Compound, Space group, Theory, Result
Ba1 N1 O5 Sc1 Sn1 W1, "Cm, monoclinic", r2SCAN meta-GGA, net magnetic moment 0.0 μB per atom
Mo1 Nb1 Si4, "P4/mmm, tetragonal", r2SCAN meta-GGA, density 5.97 g/cm³; energy above competing phases 62 meV/atom; cohesive energy 5.56 eV/atom; states at Fermi level 0.21 per eV per atom